| compound | case | functional | remark | Bader charge on Si in the ground state [e] | Bader charge on core-ionised Si, counting the hole's positive charge [e] |
|---|---|---|---|---|---|
| bare β-Si3N4(0001) | surface Si atom (bonded to 3 N, and to N of the adsorbate; 0.2 Å below the adsorbate-free surface's top heavy atom) beside reacted SiH3(NMe2) (split into C2H8NSi (on N and Si) and H (on Si)), coverage 0.67 per nm² | r²SCAN on r²SCAN+rVV10 geometries | the surface is metastable, as it has a lower form; other products may be lower | 3.02 | 2.88 |
| Si(100)-(2×1), with one F on each dimer atom | surface Si atom (bonded to H and 3 Si; 1.5 Å below the adsorbate-free surface's top heavy atom) beside reacted SiH3(NMe2) (split into C2H8FNSi (with F from the slab, with no bond to the surface) and H (on Si)), coverage 0.85 per nm² | r²SCAN on r²SCAN+rVV10 geometries | other products may be lower | 0.72 | -0.72 |